Crystal; Symmetry; Case; Functional; Zero phonon line (electron capture at charge 0) [eV]; Relaxation energy (electron capture at charge 0) [eV]; Mean phonon energy (electron capture at charge 0) [meV]; Classical barrier to nonradiative capture (electron capture at charge 0) [eV]; Emission peak if radiative (electron capture at charge 0) [eV]; Emission width at 300 K (electron capture at charge 0) [eV]
GaPSeS3; P1; S_Ga; r²SCAN with HSE06 band edges; 1.90; 0.69; 31; 0.53; 1.21; 0.47